[LDA] ZrCuGa2 (P4/mmm), at 1.5 GPa: N(E) within ~0.2 eV of EF = 0.341 states/eV per atom, average band velocity magnitude at EF = 6.059 10⁵ m/s